DFT results

brookite TiO2 (Pbca), (010) surface, 13.8 Å film; GGA-PBE (remark: doubtful: it includes the strain energy of another functional's geometry); surface energy 0.9 J/m2; vs experiment: TiO2 (brookite, Pbca): mean surface energy 1 J/m² (calorimetry)
HfZrCN (R3m), (11-20) surface, 4.9 Å film; MACE-MPA-0 (machine-learned potential); surface energy 3.0 J/m2